First-principles data

crystal, symmetry, functional, remark, result, expt.
NaCrON, I212121, r2SCAN+rVV10, -, maximum local magnetic moment 1.66 μ_B; saturation magnetisation μ_0M_s 0.45 T; magnitude of the spin polarization at the Fermi level 100 %; E(lowest non-FM order) − E(FM) 10 meV per magnetic atom, -
Be7Se4S3, P63, HSEsol, -, calculated min. direct gap 4.50 eV; D_calc 3.62 g/cm³; energy above the lowest-energy combination of other phases 16 meV/atom, -
NbBe3, R-3m, DFT (PBE), -, D_calc 4.73 g/cm³; energy above the lowest-energy combination of other phases -41 meV/atom; cohesive energy 4.78 eV atom⁻¹; Fermi-level density of states 0.31 per eV per atom, density = 4.726 g/cm³ (X-ray density)
dolomite-type MgCd(CO3)2, R-3, r2SCANh, -, formation enthalpy -1.88 eV atom⁻¹, -
MnWF5, I-4, r2SCAN+U, -, calculated bandgap 2.90 eV, -
LaPt2GeSi, P4/nmm, r2SCAN meta-GGA, -, atomic volume 18.9 Å3/atom, -
Li4PtSn3, R-3m, r2SCAN meta-GGA, -, net spin moment 0.00 Bohr magnetons per atom, -
CrTi2VO8, Cmmm, r2SCAN meta-GGA, -, atomic volume 10.1 Å3/atom, -
alpha-MnS, Fm-3m, "r2SCAN linear response, Monte Carlo", -, linear-response Néel temperature TN 182 K, Néel temperature = 156.5 K (α)
Eu-124 (Ba2EuCu4O8), -, r2SCAN meta-GGA, -, formation enthalpy -1.79 eV atom⁻¹, -
NdAu4Sb12, Im-3, r2SCAN meta-GGA, 4f levels left out, calculated bandgap 0.00 eV, -
MnO(SeO3), C2/m, r2SCAN+rVV10, -, maximum local magnetic moment 2.18 μ_B; saturation magnetisation μ_0M_s 0.00 T; E(lowest non-FM order) − E(FM) -188.4 meV per magnetic atom, "MnO(SeO3) (CuSO4 type, Pnma): ordered moment = 5 μB (for Mn, neutron diffraction)"